DFT results

compound, symmetry, theory, result
iridium silicide Ir4Si5, P2_1/m, r2SCAN meta-GGA, average Bader volume per Ir atom 20.8 Å³; average Bader volume per Si atom 9.4 Å³
niobium tungsten selenide Nb4WSe10, R3m, HSE06 hybrid DFT, calculated E_gap 0.0 eV
GeTeY2, R3m, r²SCAN+rVV10, avg. Bader charge (Y) 1.72 e; avg. Bader charge (Ge) -2.08 e; avg. Bader charge (Te) -1.37 e
Al2MgS2Se2, R-3m, r²SCAN+rVV10, energy offset between the first and second valence bands 0.00 eV